First-principles data

Q: What does DSH give for substitutional Cd in diamond cubic Si (space group Fd-3m) (substituted fraction x = 1/54) (remark: doubtful)?
A: The total spin moment per cell is 2 μ_B.

Q: What does BLYP give for a neutral Li-on-Si antisite defect in LiScNiSi (space group F-43m) (supercell size: 32 atoms)?
A: The total spin moment per cell is 0.928 μ_B and the maximum atom-resolved spin moment is 0.104 μ_B.

Task: estimate the optPBE-vdW result for Ti substituting for In in InAl2BN4 (space group P-42m) (1 in 8).
Answer: total spin moment per cell 0.902 μ_B and maximum atom-resolved spin moment 0.070 μ_B

Q: What does v2-sregTM give for Ba substituting for W (5-fold site) in La2W2O9 (space group P-1) (1 in 4)?
A: The total spin moment per cell is 4 μ_B and the maximum atom-resolved spin moment is 0.660 μ_B.

Q: What does PBEsol give for substitutional Au on the Co site (next to 8 Co and 4 Ni) in Co5Ni4 (space group I4/mmm) (substituted fraction x = 1/15) (remark: doubtful)?
A: The total spin moment per cell is 29.94 μ_B.

Task: estimate the LDA result for substitutional Pb on the Sc site in thortveitite-type Sc2Ge2O7 (x_Pb = 25%) (remark: doubtful).
Answer: total spin moment per cell 0.000 μ_B and maximum atom-resolved spin moment 0.000 μ_B

Q: What does PBEsol give for a neutral Si vacancy in Mg2GeSiO6 (space group P21/c) (supercell size: 40 atoms)?
A: The total spin moment per cell is 4 μ_B and the maximum atom-resolved spin moment is 0.410 μ_B.

Q: What does LDA give for substitutional Mg on the Si site in SiO2 (space group I-42d) (substituted fraction x = 1/16)?
A: The total spin moment per cell is 2 μ_B and the maximum atom-resolved spin moment is 0.331 μ_B.

Task: estimate the r²SCAN result for a neutral O vacancy (site 2 of 7) in CaCrP2O7 (space group P-1) (44-atom cell) (remark: not the ground state).
Answer: total spin moment per cell 16 μ_B and maximum atom-resolved spin moment 3.295 μ_B

Task: estimate the PBEsol result for V substituting for W (site 1 of 2) in Ca3WO6 (space group R-3) (1 in 4).
Answer: total spin moment per cell 1 μ_B and maximum atom-resolved spin moment 0.129 μ_B

Task: estimate the HLE17 result for Na3Ag3Mn3Te5S (space group Cm) (close dopant pair) (remark: not the ground state).
Answer: total spin moment per cell 30 μ_B and maximum atom-resolved spin moment 4.506 μ_B

Q: What does HSE06 give for P substituting for C in Mn2ZnC (space group R-3m) (1 in 7) (remark: doubtful)?
A: The total spin moment per cell is 43.41 μ_B.

Task: estimate the vdW-DF result for a neutral Ti vacancy (site 1 of 3) in Ti3CrAl2C2 (space group P3m1) (32-atom cell) (remark: doubtful).
Answer: total spin moment per cell 2.346 μ_B

Task: estimate the r2SCAN+rVV10 result for substitutional Sb on the Se site (site 4 of 5) in Sn4Ge4S3Se5 (space group Pm) (substituted fraction x = 1/10) (remark: doubtful).
Answer: total spin moment per cell 0.328 μ_B and maximum atom-resolved spin moment 0.047 μ_B

Task: estimate the r2SCAN+rVV10 result for a neutral F vacancy (3-fold site) in cotunnite-type MnF2 (space group Pnma) (supercell size: 24 atoms) (remark: not the ground state).
Answer: total spin moment per cell 39 μ_B and maximum atom-resolved spin moment 4.473 μ_B

Task: estimate the HSE06 result for substitutional Hg on the Zn site in ZnNiGaO4 (space group Imma) (substituted fraction x = 1/4).
Answer: total spin moment per cell 4 μ_B and maximum atom-resolved spin moment 1.262 μ_B

Q: What does PBEsol give for a neutral Te-on-Sb antisite defect in a sheet of SnBiSbTe4 (supercell size: 28 atoms) (remark: doubtful: the moment doesn't fit the electron count, so bands are partly filled on this k-mesh)?
A: The total spin moment per cell is 0.546 μ_B and the maximum atom-resolved spin moment is 0.148 μ_B.

Q: What does LDA give for Bi substituting for S (site 2 of 3) in La3CuGeS7 (space group P63) (1 in 14) (remark: doubtful)?
A: The total spin moment per cell is 0.499 μ_B and the maximum atom-resolved spin moment is 0.229 μ_B.

Task: estimate the r²SCAN result for substitutional P on the Se site (next to 4 Mg) in Mg2HgZn2Se5 (space group I-4m2) (substituted fraction x = 1/25) (remark: doubtful).
Answer: total spin moment per cell 0.491 μ_B and maximum atom-resolved spin moment 0.170 μ_B

Task: estimate the PBEsol result for Sb substituting for Te in KTlTe2 (space group I4/mcm) (1 in 16).
Answer: total spin moment per cell 1 μ_B and maximum atom-resolved spin moment 0.355 μ_B

Q: What does r²SCAN give for neutral interstitial F in double perovskite Bi2MnNiO6 (space group P21/c) (supercell size: 40 atoms)?
A: The total spin moment per cell is 19 μ_B and the maximum atom-resolved spin moment is 2.708 μ_B.

Task: estimate the PBEsol+U result for a neutral Sn-on-Mn antisite defect (site 1 of 2) in MgMn2SnO6 (space group R3) (supercell size: 40 atoms).
Answer: total spin moment per cell 29 μ_B and maximum atom-resolved spin moment 4.478 μ_B

Q: What does PBEsol give for substitutional S on the O site (site 2 of 2) in Mg5VO6 (space group C2/m) (substituted fraction x = 1/18)?
A: The total spin moment per cell is 9 μ_B and the maximum atom-resolved spin moment is 2.298 μ_B.

Task: estimate the r²SCAN result for a neutral Cl interstitial in Rb2PdF2Cl2 (space group Cmmm) (28-atom cell).
Answer: total spin moment per cell 1 μ_B and maximum atom-resolved spin moment 0.250 μ_B